Computed values

Cu4OsNb3O12 in #148
functional: r2SCAN+U
calculated density: 6.97 g cm⁻³
energy above the convex hull of competing phases: 63 meV/atom